Calculated properties

- (100)-oriented GaBP2 surface (space group #115), film thickness 15.8 Å: r2SCAN+rVV10 ionization energy 4.95 eV